DFT (r2SCAN) predicts that SrMg6In6 (Immm, no. 71) has a resistivity × MFP, worst axis of 25.3 ×10⁻¹⁶ Ω m².
DFT (r2SCAN) gives Ir3PdSn4 (P2/m) a resistivity × MFP, worst axis of 19.6 ×10⁻¹⁶ Ω m².
DFT (r2SCAN) predicts that Ca4Ir3 (C2/c, no. 15) has a resistivity × MFP, worst axis of 48.0 ×10⁻¹⁶ Ω m².
DFT (r2SCAN) predicts that Cu4SBr3 (Pmn2_1, no. 31) has a resistivity × MFP, worst axis of 53.1 ×10⁻¹⁶ Ω m².